Q: What does r2SCAN give for As1 Ga1 O6 Sn1 in P-31c?
A: The band gap pressure coefficient is 57.7 meV/GPa, the calculated volume deformation potential of the band gap aV is -12.7 eV, the calculated dE_g^dir/d ln V is -12.3 eV and the bulk modulus −V(∂P/∂V) is 220 GPa.

Q: What does r2SCAN give for Ag1 O8 Ru1 S2 in C2/m?
A: The band gap pressure coefficient is 4.5 meV/GPa, the calculated volume deformation potential of the band gap aV is -0.18 eV, the calculated dE_g^dir/d ln V is -0.13 eV, the d ln μ/d ln V of the magnetic moment μ is -0.02 and the bulk modulus −V(∂P/∂V) is 40.1 GPa.